Computed values

When BaPtSn2Si (space group I4mm) is calculated with r²SCAN, the absorption of a small sphere in water (400 to 700 nm) is 13 μm²/μm³ and the absorption of a small sphere in water (700 to 1350 nm) is 6.1 μm²/μm³.
We ran r²SCAN on Ag2AuGa (space group Pnma) and found that its absorption of a small sphere in water (400 to 700 nm) is 17 μm²/μm³ and its absorption of a small sphere in water (700 to 1350 nm) is 2.7 μm²/μm³.
We ran r²SCAN on Ag7In2Ga2 (space group C2/m) and found that its absorption of a small sphere in water (400 to 700 nm) is 14 μm²/μm³ and its absorption of a small sphere in water (700 to 1350 nm) is 2.3 μm²/μm³.
When Ir2PtZn4 (space group Cmmm) is calculated with r²SCAN, the absorption of a small sphere in water (400 to 700 nm) is 20 μm²/μm³ and the absorption of a small sphere in water (700 to 1350 nm) is 5.3 μm²/μm³.
When Y2Rh2Si3 (space group Cmcm) is calculated with r²SCAN, the absorption of a small sphere in water (400 to 700 nm) is 16 μm²/μm³ and the absorption of a small sphere in water (700 to 1350 nm) is 5.4 μm²/μm³.
When YIrSi2 (space group Cmcm) is calculated with r²SCAN, the absorption of a small sphere in water (400 to 700 nm) is 21 μm²/μm³ and the absorption of a small sphere in water (700 to 1350 nm) is 6.6 μm²/μm³.
When PrOs4Sb12 (space group Im-3) is calculated with r²SCAN, the absorption of a small sphere in water (400 to 700 nm) is 7.2 μm²/μm³ and the absorption of a small sphere in water (700 to 1350 nm) is 2.4 μm²/μm³.
We ran r²SCAN on Pt2P (space group Cmc21) and found that its absorption of a small sphere in water (400 to 700 nm) is 13 μm²/μm³ and its absorption of a small sphere in water (700 to 1350 nm) is 3.7 μm²/μm³.
We ran r²SCAN on CsNaAu (space group I4/mmm) and found that its absorption of a small sphere in water (400 to 700 nm) is 28 μm²/μm³ and its absorption of a small sphere in water (700 to 1350 nm) is 18 μm²/μm³.
When Ba2AgAl3Ge4 (space group P-4m2) is calculated with r²SCAN, the absorption of a small sphere in water (400 to 700 nm) is 12 μm²/μm³ and the absorption of a small sphere in water (700 to 1350 nm) is 6.0 μm²/μm³.
We ran r²SCAN on La6Mg2CO (space group Fm-3m) and found that its absorption of a small sphere in water (400 to 700 nm) is 26 μm²/μm³ and its absorption of a small sphere in water (700 to 1350 nm) is 7.0 μm²/μm³.
When Cr2Ni9Rh (space group P4/mmm) is calculated with r²SCAN, the absorption of a small sphere in water (400 to 700 nm) is 12 μm²/μm³ and the absorption of a small sphere in water (700 to 1350 nm) is 3.2 μm²/μm³.